Calculated properties

HfCl₄(ads) on bare cubic-phase TaN(100), distorted (molecular adsorption, coverage 0.65 nm⁻²) was studied in r2SCAN+rVV10 (remark: this method missed its lab check; the thin slab distorts; the surface is metastable, as it has a lower form), where its energy of adsorption, negative when adsorption is favorable equals -4.23 eV. Sc(MeCp) adsorbed on Al/Sc-terminated Al3Sc(111) was studied in rev-vdW-DF2, where its net Bader charge of the adsorbate equals 0.78 e, its adsorbate-induced work function change, one adsorbate per 1.16 nm² equals -0.58 eV and its largest harmonic frequency of the adsorbed species equals 3135 cm⁻¹. Within r2SCAN+rVV10, a free-standing (101) slab of polar orthorhombic (Pca21) Hf₀.₅Zr₀.₅O₂ with 16 cation layers (polar c axis, layer-by-layer Hf/Zr ordering, no adsorbates) (remark: not checked against measurements; it may have no barrier to the lower form; only metastable) is found to have an average net cation charge from Bader analysis in cation layer 13, counted from the face with positive bound charge of 2.67 e, an average net cation charge from Bader analysis in cation layer 14, counted from the face with positive bound charge of 2.68 e, an average net cation charge from Bader analysis in cation layer 15, counted from the face with positive bound charge of 2.66 e and an average net cation charge from Bader analysis in cation layer 16, counted from the face with positive bound charge of 2.59 e. The band of the antisymmetric Si-O stretch of OH bonded to Si (mixed with the bend of OH bonded to Si; motion of the slab's own bonds; one mode per cell) at the reacting site before the step O-H* + SiMe3Cl → O-SiMe3* + HCl on amorphous SiO₂ surface model (OH coverage = 4.1 nm⁻²) (lateral cell size 1.5 nm²) was studied in r2SCAN+rVV10 (remark: such values missed their lab check in r2SCAN+rVV10; one small patch, and a learned potential made the glass), where its wave number (harmonic) equals 1026 cm⁻¹ and its harmonic frequency with H replaced by D equals 1006 cm⁻¹. cyclo[C(CH₂CH₃)(O)CHCHCHCHCH]* → cyclo[C(CH₂CH₃)(O)CCHCHCHCH]* + H* on Mo(321) was studied in r2SCAN+rVV10//rev-vdW-DF2 (remark: the same calculation in rev-vdW-DF2 missed its lab check), where its activation energy from the adsorbed reactant equals 0.94 eV. A Cl atom (bonded to In of the surface; accepting an H bond from O) of reacted SiMe3Cl (split into C3H9Si (on O) and Cl (on In)) on amorphous InGaZnO4 with 6.9 OH per nm² (coverage 0.86 per nm²) was studied in r2SCAN+rVV10 (remark: one small patch, and a learned potential made the glass; the surface is metastable, as it has a lower form; other products may be lower), where its Cl–In bond length to the surface equals 2.44 Å, its H···A contact length of the accepted hydrogen bond (D = O) equals 2.13 Å and its height above the topmost non-hydrogen atom of the adsorbate-free surface equals 0.6 Å. Within transition-state theory on ωB97M-V//PBE0-D3(BJ), the gas-phase reaction GeCl4 + HF → GeFCl3 + HCl (remark: not checked against measurements; the barrier from the reactants' complex may be much higher) is found to have a log10 of the reaction frequency per molecule (s⁻¹) in 100 Pa of co-reactant at 200 °C of -9.2, a log10 of the reaction frequency per molecule (s⁻¹) in 100 Pa of co-reactant at 300 °C of -7.0 and a log10 of the reaction frequency per molecule (s⁻¹) in 100 Pa of co-reactant at 400 °C of -5.4. Within RPBE//rev-vdW-DF2, Ir(cyclo[CCHCHCHCH]) adsorbed on Si-terminated IrSi(011) (axes b < a < c) (remark: the same calculation in rev-vdW-DF2 missed its lab check) is found to have a formation energy w.r.t. Ir(s) + CH₄(g) + H₂(g) of 6.91 eV. Within rev-vdW-DF2, SiH4 adsorbed on Ni/Si-terminated NiSi(111) precovered with 0.6 iPr-dad per nm² (1.54 nm² cell, iPr-dad: 1,4-diisopropyl-1,4-diazabutadiene) is found to have a net Bader charge of the adsorbate of -0.04 e, a Δφ on adsorption of 0.02 eV and a largest harmonic frequency of the adsorbed species of 2175 cm⁻¹. An O atom (in H2HfO2; bonded to H and Hf) of the adsorbed product of the step O-H* + O-Hf(OH)3* → (O)2Hf(OH)2* + H2O (earlier: HfCl4 binds at O-H and loses Cl as HCl, then H2O replaces the grafted group's Cl with OH, releasing HCl (three times)) on hydroxylated monoclinic HfO2(-111), with 2.3 terminal OH and 2.3 bridging OH per nm² (coverage 0.76 per nm²) was studied in r2SCAN ΔSCF on r2SCAN+rVV10 geometries (remark: not checked against measurements; the product may have lower forms), where its shift in O 1s core ionisation energy relative to oxygen attached to 2 H in H₂O gas equals -2.76 eV, its initial-state contribution to the O 1s core-level shift relative to O bonded to 2 H in gas-phase H₂O equals 0.00 eV and its O 1s final-state shift (screening part only) vs. O bonded to 2 H in H₂O(g) equals -2.76 eV. Within r2SCAN-D4/SMD//B3LYP-D4 with no outer waters, the aqueous conversion of [B(C6H6O7)(OH)(H2O)] (tetrahedral, singlet, ligand bound by 1 alcohol O and 1 carboxyl O, protonated at carboxyl O ×2) to [B(C6H6O7)(OH)] (trigonal planar, singlet, ligand bound by 1 alcohol O and 1 carboxyl O, protonated at carboxyl O ×2) (balanced by liquid water; ligand, in any protonation state: citrate) (remark: not checked against measurements) is found to have a standard free energy change ΔG° at 25 °C of -8.8 kJ mol⁻¹. Within rev-vdW-DF2, Bi on W's site in free-standing monolayer 2H-WS2 (remark: such values missed their lab check) is found to have a (+/0) level relative to the valence band maximum of -0.04 eV, a (+/0) level's depth below the conduction band minimum of 1.91 eV, a CTL (+1/0) w.r.t. vacuum of -5.97 eV, a (0/−) level relative to the valence band maximum of 0.87 eV, a (0/−) level's depth below the conduction band minimum of 1.00 eV and a CTL (0/-1) w.r.t. vacuum of -5.06 eV. Within ωB97M-V//ωB97X-D3(BJ), the loss of F⁻ from ZrF₄ on gas-phase electron attachment to leave neutral ZrF₃ (remark: not checked against measurements) is found to have a thermodynamic threshold (T = 0 K) of 3.37 eV. Within LC-ωPBE-D3(BJ)/SMD//B3LYP-D4, the aqueous cleavage of the Si-O bond of Si(OSiH3)2(CH3)-OSiH3 (a cluster model of a low-k organosilicate) by acid hydrolysis with H3O⁺ (3 further explicit waters, etchant at 1 mol/L, associative path) (remark: this method missed its lab check; probably too high, as the hydronium must stay beside the bond) is found to have a largest free energy barrier at 25 °C measured from the reactants or any preceding minimum of 94.9 kJ mol⁻¹ and a log10(k_Eyring/s⁻¹) per bond at 25 °C with 1 mol/L etchant of -3.8. Within ωB97M-V/C-PCM//B3LYP-D4, the aqueous cleavage of the Si-O bond of SiF3-OAs(OH)2 (a cluster model of arsenic-doped oxide) by F⁻ (microsolvated by 3 extra waters, 1 mol/L etchant, associative route) (remark: this method missed its lab check) is found to have a largest free energy barrier at 25 °C measured from the reactants or any preceding minimum of 46.2 kJ mol⁻¹ and a log10(k_Eyring/s⁻¹) per bond at 25 °C with 1 mol/L etchant of 4.7. Within r2SCAN on r2SCAN+rVV10 geometries, a surface Al atom (bonded to 5 O; 0.6 Å below the adsorbate-free surface's top heavy atom) beside reacted Ta(NMe2)5 (split into C8H24N4Ta (on Al and O) and C2H6N (on Al)) on bare α-Al2O3(0001) (coverage 0.73 per nm²) (remark: other products may be lower) is found to have a ground-state QTAIM charge of Al of 2.47 e and an Al Bader charge (core-hole state, incl. hole charge) of 2.90 e. wz-Zn₀.₆₇Mg₀.₃₃O with Hf and compensating vacancies on 2.08% and 2.08% of the cation lattice sites, respectively (stress-free, Zn₃₀Mg₁₆HfO₄₈ SQS supercell, one configuration) was studied in r2SCAN meta-GGA (remark: not checked against measurements), where its lattice parameter a equals 3.272 Å and its cell parameter c equals 5.106 Å. Within r2SCAN+rVV10, monoclinic (P21/c) ZrO2 with Al on 3.12% of the cation sites, Sc on 3.12% of the cation sites and compensating vacancies on 1.56% of the O sites (stress-free, one quasi-random Zr30AlScO63 cell) is found to have a Bader charge of Al (average) of 2.59 e, a Bader charge of Zr (average) of 2.68 e, a Bader charge of Sc (average) of 2.12 e and a Bader charge of O (average) of -1.35 e. Within binary-encounter-Bethe (BEB) theory on Hartree-Fock orbitals with an ωB97M-V threshold, gaseous Ga(acac)3 (name: tris(acetylacetonato)gallium) (remark: not checked against measurements) is found to have a Maxwell-averaged electron ionisation rate coefficient ⟨σv⟩ at T_e = 2 eV of 1.3e-15 m³/s, a Maxwell-averaged electron ionisation rate coefficient ⟨σv⟩ at T_e = 3 eV of 8.7e-15 m³/s, a Maxwell-averaged electron ionisation rate coefficient ⟨σv⟩ at T_e = 5 eV of 5.2e-14 m³/s and a Maxwell-averaged electron ionisation rate coefficient ⟨σv⟩ at T_e = 10 eV of 2.8e-13 m³/s. A S-on-As substitution next to a Si-on-As substitution in zincblende gallium arsenide [F4̄3m] (charge 0, Cs symmetry, local vibrational mode: the 3rd highest of 3, mainly a stretch of Ga-Si) was studied in RPBE at r2SCAN's lattice, where its harmonic frequency calculated in the 64-atom host supercell with one k-point equals 385 cm⁻¹. Within harmonic transition-state theory on rev-vdW-DF2, *AlH(CH₃) → *Al(CH₃) + *H on theta-CuAl₂(001) (Al-terminated) (remark: this method missed its lab check on barriers; the surface itself rearranges) is found to have a log10 k_fwd (s⁻¹) at 200 °C of 8.5, a log10 k_fwd (s⁻¹) at 300 °C of 9.4, a log10 k_fwd (s⁻¹) at 400 °C of 10.1 and a log10 of the backward rate constant in site⁻¹ s⁻¹ at 300 °C and unit coverages of 11.3. Within r2SCAN-D4/SMD//B3LYP-D4, the aqueous cleavage of the Si-O bond of SiF3-OH by water (3 further explicit waters, in pure water, associative path) (remark: this method missed its lab check; in ωB97M-V/SMD it lies below a neighboring minimum, so is no barrier from that side) is found to have a free energy of the hydrogen-transfer transition state TS2 with respect to the isolated reactants at 25 °C of -6.1 kJ mol⁻¹. Within transition-state theory on r2SCAN+rVV10, the reaction OctSH → C8H17S* + H* (by S-H scission, opening one of the surface's Si-N bonds; OctSH = 1-octanethiol) on amorphous Si₃N₄ with surface densities of 4.3 NH₂ and 4.3 NH per nm² (in-plane cell area 2.33 nm², pressure of the gas 10 Pa) (remark: this method missed its lab check on sticking probabilities; its edge-sharing tetrahedra may be unusually reactive; one patch of a glass that a learned potential made; the product can fall back, so it assumes a further step that takes 1 s; the slab has a lower form; with estimated vibrations) is found to have a log10 of the net rate per site in s⁻¹ at 150 °C, ignoring competing reactions of -9.6, a log10 of the net rate per site in s⁻¹ at 250 °C, ignoring competing reactions of -10.9, a log10 of the net rate per site in s⁻¹ at 350 °C, ignoring competing reactions of -11.8 and a log10 of the net rate per site in s⁻¹ at 450 °C, ignoring competing reactions of -12.5. (101̄1)-oriented, silicon-terminated hexagonal MoSi₂ with an atomic carbon overlayer (simulation cell of 1.07 nm² in the surface plane) was studied in rev-vdW-DF2 (remark: not checked against measurements; the surface itself rearranges), where its adlayer formation energy per adsorbate at 3.7/nm², with gaseous CH₄ and H₂ as reference states equals 1.83 eV, its adlayer formation energy per adsorbate at 5.6/nm², with gaseous CH₄ and H₂ as reference states equals 1.83 eV, its adlayer formation energy per adsorbate at 7.5/nm², with gaseous CH₄ and H₂ as reference states equals 1.99 eV, its adlayer formation energy per adsorbate at 10.3/nm², with gaseous CH₄ and H₂ as reference states equals 2.19 eV and its adlayer formation energy per adsorbate at 11.2/nm², with gaseous CH₄ and H₂ as reference states equals 2.23 eV.